{"formula": "TiNiPt2Ga2", "sg": "Amm2", "xc": "r²SCAN+rVV10", "average DOS within approximately ±0.4 eV of the Fermi level [states/eV per atom]": 0.626}
{"formula": "CsKTl2Pb2", "sg": "P4mm", "xc": "r²SCAN+D3(BJ)", "average DOS within approximately ±0.4 eV of the Fermi level [states/eV per atom]": 0.364}